In$_{4}$AlAsSb$_{4}$ (R3m, #160) | LAK (remark: doubtful: it includes the strain energy of another functional's geometry) | formation energy from the elements: -0.30 eV per atom